Computed values

[ωB97M(2)//PBE0-D3(BJ)] gas-phase reaction ZrCp(OtBu)3 → ZrCp(OH)(OtBu)2 + Me2C=CH2 (remark: not checked against measurements): reaction enthalpy at 298 K = 80.2 kJ/mol
[DFT (PBEsol)] a-HfO2 terminated by OH at an areal density of 6.7 nm⁻², band of the O-H stretch of hydrogen-bonded OH bonded to Hf (one mode per cell), cell area 1.2 nm² (remark: not checked against measurements; one small patch, and a learned potential made the glass): infrared intensity (per cell, field normal to the surface) = 39 km/mol
[ωB97M-V/SMD//B3LYP-D4] the third transition state in the aqueous cleavage of the Si-N bond of Si(NH2)3-NH2 (a cluster model of silicon nitride) by F⁻, 3 further explicit waters, etchant at 1 mol/L, associative path; at this point: Si-N breaks: Si-N Wiberg bond order (bond to the leaving group) = 0.15, intrinsic atomic orbital charge on the central Si = 1.81 e, intrinsic atomic orbital charge on the leaving N = -0.83 e
[r2SCAN+rVV10] a-SiO2 with an OH site density of 4.1 sites/nm², reaction O-H* + Ru(dmpd)2 → O-Ru(dmpd)* + Hdmpd (Ru(dmpd)2 = bis(2,4-dimethylpentadienyl)ruthenium) at a full inhibitor layer of bis(dimethylamino)dimethylsilane (bound by SiMe2(NMe2)2 + H* → SiC4H12N* + C2H7N; 2.1 per nm²), 1.45 nm² supercell (remark: not checked against measurements; from a constrained structure, not a true saddle; one patch of a glass that a learned potential made; the slab has a lower form): transition-state energy (relative to the separated reactants) = 0.90 eV, activation barrier (from the adsorbed state) = 1.77 eV, shift of the transition-state energy by the inhibitor (inhibited less uninhibited surface, each at its best site) = 0.80 eV
[r2SCAN with HSE06 band edges] β-Ga2O3, molybdenum at the gallium position, 4i lattice site, nearest-neighbour shell of 4 O atoms, mean separation 1.85 Å (remark: less sure for a partly filled d or f shell; an unsure finite-size correction; the host's gap may be too narrow): transition level above valence band (+3/+2) = 1.77 eV, transition level below conduction band (+3/+2) = 2.43 eV
[DFT-LDA] rock-salt MgO supercell with 4 of its 16 Mg atoms replaced by Be, one quasi-random cell, (001) film at +2% biaxial strain, space group P1, pseudocubic axes a ≤ b, single domain at 0 K and fixed strain (remark: the same calculation in r2SCAN+rVV10 missed its lab check; r2SCAN+rVV10 misses the rise in permittivity seen in real (Be,Mg)O films): lowest principal static permittivity = 8.52, middle principal static permittivity = 10.2, highest principal static permittivity = 12.0
[r2SCAN meta-GGA] amorphous InGaZnO4 (cooled at 270 K/ps), In atom (neighbours O at 2.00, 2.10, 2.12, 2.18 and 2.22 Å; nearest metal Ga at 3.06 Å; 2.76 Å from the defect) at interstitial H (charge +1; as a hydroxyl; nearest metals Zn at 2.5 Å, In at 2.8 Å, In at 2.8 Å, Ga at 3.0 Å and In at 3.1 Å) (remark: such values missed their lab check, which had only other elements; a learned potential made the glass): quadrupole coupling C_Q of ¹¹⁵In = -197 MHz, field-gradient asymmetry η = 0.82
[rev-vdW-DF2] Hf(OMe)4 adsorbed on bare Mo(110), undissociated, 0.89 molecules/nm²: shortest bond from adsorbate Hf to surface Mo = 2.78 Å
[HSE06 on r2SCAN+rVV10 geometries] 12.5 cat% Si-doped t-HfO2 (P42/nmc) with dopants filling, one after another, neighboring cation layers normal to the polar-phase a axis, fully relaxed Hf28Si4O64 supercell (remark: the same calculation in r2SCAN+rVV10 missed its lab check; the tetragonal cell is distorted, and is tetragonal only on average): energy relative to the polar Pca21 phase = -36.8 meV per formula unit
[r2SCAN meta-GGA] Hf in P6_3/mmc, interstitial nitrogen, energetically preferred site, N with 6 neighboring Hf: vibrational energy ħω of N in the fixed host (lowest of three modes) = 62 meV, vibrational energy ħω of N in the fixed host (middle of three modes) = 62 meV, vibrational energy ħω of N in the fixed host (highest of three modes) = 62 meV
[rev-vdW-DF2] N(CH3)3 adlayer on Al-terminated Al3Ta(110), surface cell area 1.4 nm²: work function (2.9 per nm²) = 2.03 eV
[HSE06-D3(BJ)//r2SCAN+rVV10] F-terminated Si(100)-(2×1) (one F per dimer atom), etch step F2(g) → F (on a further Si and a further Si) + F (on the site's neighbour Si), with the surface's Si-Si parted (the first reaction of F2 near the Si-Si back bond of (*Si)2(*SiF)SiF; biaxially strained by +2%), 1.23 nm² surface cell (remark: not checked against measurements): reaction energy (from the separated reactants to the product) = -5.71 eV